DFT results

[r²SCAN] LaMgAgGe2 [I-4m2]: ε_2^inter(0.5 eV) = 37, ε_2^inter(0.75 eV) = 21, ε_2^inter(1 eV) = 16, ε_2^inter(1.25 eV) = 14, ε_2^inter(1.5 eV) = 15, ε_2^inter(2 eV) = 17
[r²SCAN] cubic AlMn₂Ru [F4̄3m]: ε_2^inter(0.5 eV) = 27, ε_2^inter(0.75 eV) = 25, ε_2^inter(1 eV) = 22, ε_2^inter(1.25 eV) = 20, ε_2^inter(1.5 eV) = 23, ε_2^inter(2 eV) = 25